Computed values

formula & case & method & remark & C_Q (e²qQ/h) of ⁷¹Ga [MHz] & electric-field-gradient (EFG) asymmetry η \\
\hline
amorphous InGaZnO4 generated with a cooling rate of 270 K/ps & Ga atom (neighbours O at 1.84, 1.91 and 1.96 Å; H at 1.56 Å; nearest metal Zn at 3.02 Å; 1.56 Å from the defect) at interstitial H (charge -1; as H on metal; nearest metals Ga at 1.6 Å, Zn at 2.5 Å, Zn at 2.8 Å, Ga at 3.1 Å and Ga at 3.2 Å) & LAK on r2SCAN geometries & such values missed their lab check; a learned potential made the glass; usually not the lowest form at this charge & -29.4 & 0.18 \\